At the r2SCAN+rVV10 level, In2FeTeSe3 (space group P1) (at 300 K) shows a cubic anharmonic force as a percentage of the harmonic force at classical thermal displacements of 21, a percent 4-phonon contribution to τ⁻¹ of heat-carrying phonons of 11 and an off-diagonal contribution to lattice thermal conductivity in percent of 2. At the r2SCAN+rVV10 level, Rb2YBiSe4 (space group P2/m) (at 600 K) shows a cubic anharmonic force as a percentage of the harmonic force at classical thermal displacements of 29, a percent 4-phonon contribution to τ⁻¹ of heat-carrying phonons of 13 and an off-diagonal contribution to lattice thermal conductivity in percent of 18. According to r2SCAN, Y3GdO6 (space group C2) (at 600 K) has a cubic anharmonic force as a percentage of the harmonic force at classical thermal displacements of 20, a percent 4-phonon contribution to τ⁻¹ of heat-carrying phonons of 4 and an off-diagonal contribution to lattice thermal conductivity in percent of 16. At the r2SCAN level, orthorhombic Ca2Si (at 300 K) shows a cubic anharmonic force as a percentage of the harmonic force at classical thermal displacements of 18, a percent 4-phonon contribution to τ⁻¹ of heat-carrying phonons of 7 and an off-diagonal contribution to lattice thermal conductivity in percent of 12.